DFT results

Calculations on lithium at the zinc position (Li_Zn) in rhombohedral Zn₃In₂Se₆ (space group R3, #146) with HSE06 (remark: further charges may be stable) yield a (0/−) defect level above the top of the valence band of 0.35 eV and a (0/−) defect level below the bottom of the conduction band of 1.53 eV.